Simulation summary

HgZn2CdSSe3 [Cm]
functional: AM05
volume: 24.7 Å³/atom